DFT results

Compound	Space group	Method	Density of states within about 0.4 eV of the Fermi level [states/eV per atom]
YSc3Pd8Cu4	Immm	vdW-DF3-opt2	0.323